{"compound": "ordered CsMgZn3As1.5P1.5", "space_group": "C2", "system": "C2 order with 67% unlike pairs", "method": "HSE06 hybrid DFT", "calculated lowest direct band-gap energy E_dir [eV]": 1.171, "energy difference ΔE with respect to the C2 arrangement having 73% dissimilar-atom pairs [meV atom⁻¹]": -0.020}
{"compound": "C14H12F12I2N2", "space_group": "P-1", "method": "rVV10", "remark": "doubtful", "m_e* [m0]": 6.48}
{"compound": "Ca2W2N5", "space_group": "C2/m", "method": "PET-OMAD-S (machine-learned potential)", "average volume per atom [Å³ per atom]": 14.4}
{"compound": "C9Si7", "space_group": "P3m1", "method": "DFT-LDA", "calculated electronic band gap [eV]": 0.00}